Calculated properties

At the r2SCAN level, a (100) slab of manganese silicon nitride (MnSiN2) in Pna21, No. 33 shows an IP of 4.2 eV.
According to r2SCAN, a (211) slab of Dy2Mn2O7 pyrochlore (remark: 4f levels left out) has an IP of 5.3 eV.
At the r2SCAN level, the (10-10) surface of MgSe in P63/mmc shows an IP of 5.9 eV.
According to r²SCAN+rVV10, the (001) surface of R-Nb2O5 in C2/m has an IP of 9.0 eV. In experiments on Nb2O5 (phase not stated), the ionisation energy is 7.79 eV.